According to r2SCAN, a vacant As site close to the coherent, pseudomorphic Al<sub>0.25</sub>Ga<sub>0.75</sub>As/GaAs(001) interface (0.7 Å into the GaAs from interface 1, at a site bonded to 4 Ga) (remark: one site in one model; a metastable level in HSE06; the defect moves or rebonds away from this site; not converged with the cell's size; the same calculation in HSE06 missed its lab check) has a transition level above valence band of GaAs (-1/-2) of 0.77 eV and a transition level above valence band of GaAs (-2/-3) of 0.51 eV.